According to r2SCAN+U, monoclinic Ni$_2$Ga$_2$O$_5$ (space group P2, #3) has a mass per unit volume of 6.25 g/cm3 and an energy relative to competing phases of 23 meV/atom.